Ba13Sn8Si6As22 (space group #121), Sm at the Sn position | r²SCAN+rVV10 with HSE06 band edges (remark: 4f levels left out) | trap level E<sub>t</sub> − E<sub>v</sub> (0/+) 0.85 eV | trap depth E<sub>c</sub> − E<sub>t</sub> (0/+) 0.33 eV | trap level E<sub>t</sub> − E<sub>v</sub> (-/0) 1.00 eV | trap depth E<sub>c</sub> − E<sub>t</sub> (-/0) 0.18 eV
Dion–Jacobson layered perovskite CsBa<sub>2</sub>Ta<sub>3</sub>O<sub>10</sub>, O self-interstitial (O<sub>i</sub>) | r²SCAN with HSE06 band edges | zero-phonon line for electron capture in charge state +1 1.92 eV | Franck–Condon relaxation energy on electron trapping by the +1 charge state 1.62 eV | average phonon energy for electron capture in charge state +1 58 meV | Huang–Rhys factor (lower bound) for electron capture in the +1 charge state 27.7 | classical barrier for electron capture by multiphonon emission at a center of charge +1 0.01 eV
Au2(SeO3)2(SeO4) (space group Cmc21), N on O's site, site 8b at 0.17 0.28 0.54 | r²SCAN+rVV10 with HSE06 band edges (remark: further charges may be stable) | N<sub>unpaired</sub> (q = +1) 0.00 | N<sub>unpaired</sub> (q = 0) 1
Ac1 F1 S1 (space group P4/nmm), Ce incorporated on the Ac sublattice (Ce<sub>Ac</sub>) | HSE06 | trap level E<sub>t</sub> − E<sub>v</sub> (0/+) 0.10 eV | trap depth E<sub>c</sub> − E<sub>t</sub> (0/+) 2.82 eV
Ge7 Sc3 (space group Cmmm), (010) facet, outermost layer 2 Ge, subsurface ScGe | r2SCAN | WF 4.48 eV
Cl5 Cs3 Hg1 (space group Pnma), (001) facet, outermost layer Cl, subsurface Cl and 2 Cs, from the bulk band edges | HSE06 | electron affinity (EA) 3.43 eV
ordered Zr<sub>0.5</sub>Ti<sub>0.5</sub>O<sub>2</sub> (space group P2/c), (10-1) facet, outermost layer O, subsurface ZrTiO<sub>2</sub>, from the bulk band edges | HSE06 | electron affinity (EA) 3.35 eV
Al1 Nb1 O8 Sr4 (space group P2<sub>1</sub>/c), (100) facet, outermost layer Sr, subsurface O, from the bulk band edges | HSE06 | ionization potential 4.15 eV
Rh1 V1 (space group Cmmm), (110) facet, outermost layer Rh, subsurface V | r2SCAN | on-site magnetic moment μ of the outermost V atoms 1.45 μ_B
La6 Mo1 O12 (space group R-3), (0001) facet, outermost layer 3 O, subsurface 3 O and 3 La, from the bulk band edges | HSE06 | electron affinity (EA) 2.64 eV
ordered Sc<sub>0.125</sub>Al<sub>0.875</sub>N (space group Cm), Al vacancy (V<sub>Al</sub>), site 2a at 0.51 0 0.01 | r²SCAN with HSE06 band edges (remark: further charges may be stable) | N<sub>unpaired</sub> (q = +3) 0.00 | N<sub>unpaired</sub> (q = +2) 1 | N<sub>unpaired</sub> (q = 0) 1 | N<sub>unpaired</sub> (q = -1) 2 | N<sub>unpaired</sub> (q = -2) 1 | N<sub>unpaired</sub> (q = -3) 0.00
HfTi2Pt4Sb4 (space group I-42m), (001) surface, ending in half a plane of Pt over HfSb2 | r2SCAN | WF 4.56 eV
Ba1 F6 Sn1 (space group R-3), F vacancy (V<sub>F</sub>), in the growth that favours it most | r²SCAN with HSE06 band edges | defect formation energy E^f for a mid-gap Fermi level 0.09 eV
C2H3ClCuN (space group Pnma), (001) surface, ending in 2 H over C | r²SCAN+rVV10 | mean in-plane tensile surface stress 0.0 N/m
B1 SrS, (110) facet, outermost layer half a plane of SrS, subsurface SrS | r²SCAN+rVV10 | calculated surface gap 2.85 eV
S2 V1 (space group P6<sub>3</sub>mc) | r²SCAN+rVV10 | net magnetisation M of the isolated layer 1 μB per formula unit | monolayer thickness t (top to bottom atomic plane) 2.96 Å | monolayer strain on release from the crystal 0.0 % | repeat distance per layer in the bulk 6.05 Å | shortest distance between atoms in adjacent layers 3.58 Å